Simulation summary

One impact of a neutral 5 eV Ar atom on (0001)-oriented graphite (45° off normal, 0 K slab, initial line of flight 1.90 and 1.47 Å from two C atoms of the top layer, depth z positive into the slab from the outermost host atom) was studied in r2SCAN molecular dynamics (remark: one trajectory, not a mean), where its r(projectile–nearest atom) at t = 80.6 fs equals 2.83 Å, its r(projectile–nearest atom) at t = 98.8 fs equals 3.11 Å, its r(projectile–nearest atom) at t = 117 fs equals 3.38 Å, its r(projectile–nearest atom) at t = 135.2 fs equals 3.73 Å and its r(projectile–nearest atom) at t = 153.3 fs equals 3.79 Å. Within r2SCAN molecular dynamics, one impact of a neutral 6.8 eV Xe atom on adsorbate-free Pt(111) (30° off normal, 0 K slab, initial line of flight 0.68 and 1.95 Å from two Pt atoms of the top layer, depth z positive into the slab from the outermost host atom) (remark: one trajectory, not a mean) is found to have a r(projectile–nearest atom) at t = 132.2 fs of 2.77 Å, a r(projectile–nearest atom) at t = 168.2 fs of 3.15 Å, a r(projectile–nearest atom) at t = 204.2 fs of 3.41 Å, a r(projectile–nearest atom) at t = 240.2 fs of 3.76 Å, a r(projectile–nearest atom) at t = 276.2 fs of 4.18 Å and a r(projectile–nearest atom) at t = 312.2 fs of 4.67 Å. Within r2SCAN molecular dynamics, one impact of a neutral 5 eV F atom on adsorbate-free W(110) (normally incident on a substrate at 0 K, aimed 0.1 Å off the outermost tungsten atom, along a line 0.10 Å from top-layer tungsten and 1.48 Å from tungsten 2.1 Å beneath the top, depths from the outermost substrate atom, negative on the vacuum side) (remark: one trajectory, not a mean) is found to have a r(projectile–nearest atom) at t = 1.1 fs of 3.11 Å, a r(projectile–nearest atom) at t = 8.3 fs of 2.47 Å, a r(projectile–nearest atom) at t = 14.9 fs of 1.83 Å, a r(projectile–nearest atom) at t = 21.4 fs of 1.38 Å, a r(projectile–nearest atom) at t = 26.1 fs of 1.64 Å and a r(projectile–nearest atom) at t = 33.5 fs of 2.37 Å. One impact of a neutral 25 eV Ar atom on fluorine-terminated silicon (100) in the 2×1 reconstruction (one F at each end of every dimer) (incident along the normal, on a line that passes 1.31 Å from Si 2.5 Å below the top and 0.63 Å from Si 3.9 Å below the top, slab at 0 K, depths below the host's highest atom, negative above it) was studied in r2SCAN molecular dynamics (remark: one trajectory, not a mean), where its r(projectile–nearest atom) at t = 1.2 fs equals 3.23 Å, its r(projectile–nearest atom) at t = 7.1 fs equals 2.77 Å, its r(projectile–nearest atom) at t = 13 fs equals 2.40 Å, its r(projectile–nearest atom) at t = 19 fs equals 2.19 Å, its r(projectile–nearest atom) at t = 25.1 fs equals 2.23 Å and its r(projectile–nearest atom) at t = 31.3 fs equals 2.51 Å. One impact of a neutral 25 eV Ar atom on fluorinated monoclinic HfO2(-111) surface with 18.3 F atoms per nm² (incident along the normal, aimed at a point 0.1 Å from the middle of the widest gap between the top atoms, on a line that passes 1.73 Å from F 1.0 Å above the top and 1.85 Å from F 0.3 Å above the top, slab at 0 K, depths below the host's highest atom, negative above it) was studied in r2SCAN molecular dynamics (remark: one trajectory, not a mean), where its r(projectile–nearest atom) at t = 1.2 fs equals 3.41 Å, its r(projectile–nearest atom) at t = 7.1 fs equals 2.87 Å, its r(projectile–nearest atom) at t = 13 fs equals 2.40 Å, its r(projectile–nearest atom) at t = 19.1 fs equals 2.06 Å, its r(projectile–nearest atom) at t = 25.6 fs equals 1.85 Å and its r(projectile–nearest atom) at t = 30.4 fs equals 1.64 Å. Within r2SCAN molecular dynamics, one impact of a neutral 75 eV Ar atom on monolayer of MoS2 (incident along the normal, aimed at a point 0.1 Å from the middle of the widest gap between the top atoms, on a line that passes 1.73 Å from S at the top and 1.87 Å from S at the top, slab at 0 K, depths below the host's highest atom, negative above it) (remark: one trajectory, not a mean) is found to have a r(projectile–nearest atom) at t = 0.7 fs of 3.70 Å, a r(projectile–nearest atom) at t = 4.1 fs of 3.14 Å, a r(projectile–nearest atom) at t = 7.5 fs of 2.63 Å, a r(projectile–nearest atom) at t = 11 fs of 2.19 Å, a r(projectile–nearest atom) at t = 14.6 fs of 1.90 Å and a r(projectile–nearest atom) at t = 18.5 fs of 1.85 Å.